Computed values

compound & symmetry & case & theory & remark & result & measured \\
\hline
SrAlGa$_5$ & P4mm, no. 99 & - & DFT (PBEsol) & - & D(E) averaged from about 0.4 eV below to about 0.4 eV above E$_F$ 0.305 states/eV per atom & - \\
CsH$_4$MnO$_2$F$_4$ & C2/c, no. 15 & - & HSE06 hybrid DFT & doubtful & calculated largest E$_g$ near the Fermi energy 3.844 eV & - \\
SmNi3Ge3 & I4/mmm & - & PBEsol+U & - & D(E) averaged from about 0.4 eV below to about 0.4 eV above E$_F$ 0.616 states/eV per atom; degree of spin polarisation around E$_F$ 15.58 %; largest atomic spin magnetic moment 5.756 μB & - \\
Ca$_2$MgZn$_4$Ge$_3$ & P$\bar{4}$m2, no. 115 & neutral missing Ca atom, supercell of 30 atoms & r2SCAN meta-GGA & - & average outward relaxation of the first-neighbor shell around the defect -0.024 angstrom; largest atomic shift in the host crystal 0.066 angstrom & - \\
(1 1 0) BaYAg$_2$ surface & P4/mmm, no. 123 & film 10.6 angstroms in thickness & r2SCAN meta-GGA & - & surface energy γ 0.67 J/m^2 & - \\
In6Ga2Te3Se5 & P3m1 & neutral In vacancy (site 4 of 6), 48-atom cell & PBEsol+D3 & - & calculated occupied-unoccupied gap 0.000 eV & - \\
MoIrAl & Imma, no. 74 & - & r2SCAN+SOC & - & D(E) averaged from about 0.2 eV below to about 0.2 eV above E$_F$ 0.674 states/eV per atom & - \\
(11$\bar{2}$0) IrCo$_4$Ag$_3$ surface & P3m1, no. 156 & film 5.3 angstroms in thickness & r2SCAN+rVV10 & doubtful: it includes the strain energy of another functional's geometry & surface energy γ 1.93 J/m^2 & - \\
orthorhombic SnS & Pnma, no. 62 & Ni-for-Sn substitution, 1 of 16 replaced & TPSSh & doubtful & calculated largest E$_g$ near the Fermi energy 0.801 eV & undoped SnS (orthorhombic, Pnma): band gap 1.09 eV (300 K, direct) \\
MnTe & I$\bar{4}$m2, no. 119 & Se-for-Te substitution, 1 of 16 replaced & LDA+U & - & total spin moment per cell 0.000 μB; largest atomic spin magnetic moment 4.434 μB & - \\
MnIr$_4$ & I4/m, no. 87 & - & PBEsol+SOC & not the ground state & D(E) averaged from about 0.2 eV below to about 0.2 eV above E$_F$ 1.004 states/eV per atom; largest atomic spin magnetic moment 2.745 μB; largest absolute orbital contribution to an atom's magnetic moment 0.136 μB & - \\
BaAlSiF & P4/nmm & (100) surface, 8.4 Å film & r2SCAN meta-GGA & - & average distance from each atom to its closest neighbor 2.516 angstrom; height difference between the highest and lowest nuclei in the film 6.530 angstrom; shortest nearest-neighbor distance 2.431 angstrom & - \\
Sr$_2$NiZn$_2$P$_3$ & P6$_3$/mmc, no. 194 & Zr-for-Sr substitution, 1 of 12 replaced & r2SCAN+rVV10 & - & substitutional energy 0.34 eV & - \\
(1 1 0) CoPt$_2$ surface & I4/mmm, no. 139 & film 5.7 angstroms in thickness & HSE03 & - & magnetic moment per atom 1.01 μB/atom & - \\
(1 1 0) Ti$_2$MoFe surface & P4/mmm, no. 123 & film 6.4 angstroms in thickness & PET-OMat-S (machine-learned potential) & - & surface energy γ 2.25 J/m^2 & - \\
tetragonal antiperovskite Li$_2$HOCl & - & - & DFT-LDA & - & ΔE$_f$ -1.89 eV/atom & - \\